We ran DFT-PBE on Ta6PtAl (Pm-3) (remark: doubtful) and found that its DOS near E_F (about ±0.2 eV) is 1.180 states/eV per atom.